Computed values

Ga₈NP₇ (space group R3), neutral P-on-Ga antisite defect (site 1 of 4), 32-atom cell, from the pure elements; HSE06 (remark: doubtful: it includes the strain energy of another functional's geometry); defect formation energy 1.8 eV
SrS, film, in (001) orientation,, about 15 Å thick, with Zn for the outermost Sr; LAK; CBM depth below vacuum 6.0 eV
Zn₃Cd₃B₂P₂O₁₄ (space group P1); SevenNet-l3i5 (machine-learned potential); E_f -1.8 eV/atom
Hf₂AlC MAX phase (space group P6₃/mmc), (101̄0) slab, 8.4 Å film; HSE06 (remark: doubtful: it includes the strain energy of another functional's geometry); specific surface energy 2.5 J/m^2
Sr₃Sn₂O₇ (space group Cmcm); HSE06 (remark: doubtful: it includes the strain energy of another functional's geometry); E_f -2.4 eV/atom
Ba3SiO5 (space group I4/mcm), Ir substituting for Si, 1 in 4; PBEsol; M_tot per cell 1 μB; largest single-site spin moment (m_max) 0.369 μB
MgSc₂Ge₂ (space group P4/mbm), neutral missing Ge atom, 30-atom cell; HSE06; density of states within about 0.4 eV of the Fermi energy 0.302 states/eV per atom
WMo₃STe₇ (space group Cm); r²SCAN+rVV10; cell parameter a 28.85 Å; b 3.493 Å; lattice parameter c 6.043 Å
9R-BaRuO₃, Ag on the Ru site (site 2 of 2), 1 in 6; r2SCAN; energy of substitution 3.4 eV
C15 NbCr2 (space group Fd-3m); rMS-RPBEl; density of states within about 0.4 eV of the Fermi energy 1.052 states/eV per atom
ilmenite-type ZnSiO₃, Sb on the Si site, 1 in 8; PBEsol; energy of substitution 6.4 eV
M-TbTaO₄, (010) slab, 5.5 Å film; PBEsol; CBM depth below vacuum 5.2 eV
Y₂FePt₃Ge₄ (space group P4̄m2); vdW-DF-cx; density of states within about 0.4 eV of the Fermi energy 0.538 states/eV per atom
InGa2Al5As8 (space group Cm); MGGAC; calculated widest band gap in the vicinity of the Fermi level 2.034 eV; calculated ε(lowest unoccupied) − ε(highest occupied) 2.034 eV
BSe, C on the B site in a sheet, 1 in 32; r2SCAN (remark: doubtful); CBM depth below vacuum 3.3 eV
Y5RhAu4 (space group P4/mmm); PBEsol; density of states within about 0.2 eV of the Fermi energy 0.644 states/eV per atom
LaY₃Ag₂ (space group P4/mmm), (110) slab, 5.1 Å film; r2SCAN; electron work function 3.1 eV
FeMnAl2 (space group P4/mmm); GAM; density of states within about 0.4 eV of the Fermi energy 1.052 states/eV per atom; near-E_F spin polarization -50.41 %; largest single-site spin moment (m_max) 3.203 μB
CaIrGaAl (space group R3m), (112̄0) slab, 8.5 Å film; BEEF-vdW; density of states within about 0.2 eV of the Fermi energy 0.731 states/eV per atom
Ba₂Cu₄SnSb₃ (space group P4̄m2), neutral B in an interstitial position, 30-atom cell, from the pure elements; SCAN+rVV10 (remark: doubtful: it includes the strain energy of another functional's geometry); defect formation energy 2.3 eV
CaAs₂ (space group P2₁/m), (010) slab, 5.7 Å film; WC; electron work function 3.7 eV
LaZrCu (space group Cmcm), (001) slab, 9.9 Å film; vdW-DF; electron work function 2.7 eV
rock salt YP (space group Fm3̄m), neutral H in an interstitial position, 32-atom cell, Y-rich; PET-MAD-S 1.6 (machine-learned potential); defect formation energy 0.9 eV
IrRh₂Co₄ (space group C2/m), (100) slab, 8.5 Å film; PBEsol; specific surface energy 2.7 J/m^2
eta-Ti₄Cu₂O; HSE06; density of states within about 0.4 eV of the Fermi energy 0.336 states/eV per atom; near-E_F spin polarization -11.07 %; largest single-site spin moment (m_max) 0.489 μB
Y4GaAu3 (space group Cm); PBEsol; density of states within about 0.4 eV of the Fermi energy 0.735 states/eV per atom
MgRhCu2 (space group P4/mmm), neutral Cu vacancy, 32-atom cell; optPBE-vdW; density of states within about 0.4 eV of the Fermi energy 0.535 states/eV per atom
AgNiS₂ (space group P6₃/mmc), (112̄0) slab, 6.6 Å film; SG4; electron work function 5.1 eV
α-CuGaO₂, Pd on the Cu site, 14.3% Pd; PBEsol+DMFT; maximum long-time d-shell magnetic moment in the paramagnetic phase 0.478 μB; max. instantaneous d moment 0.833 μB
HfWCr₄ (space group F4̄3m), neutral missing Cr atom, 24-atom cell, from the pure elements; MACE-MPA-0 (machine-learned potential); defect formation energy 2.4 eV
Sr₅Ca₂ (space group C2/c); PBEsol; density of states within about 0.4 eV of the Fermi energy 1.564 states/eV per atom
In₂HfSe₃ (space group P2₁/m), two-dimensional (2D) nanosheet, 2 layers; LDA (remark: doubtful: the gap is so narrow that the bands may be inverted); electron effective mass 0.46 mₑ